r²SCAN predicts that Sc2Co3Si (P63/mmc) has a density of 5.90 g/cm³, an energy above competing phases of 14 meV/atom, a cohesive energy of 5.00 eV/atom and a states at Fermi level of 0.68 per eV per atom. r²SCAN+rVV10 predicts that ordered Cs₀.₇₅Rb₀.₂₅Te (Pmc2₁, no. 26) has a density of 4.85 g/cm³, an energy above competing phases of 2 meV/atom and a cohesive energy of 2.73 eV/atom.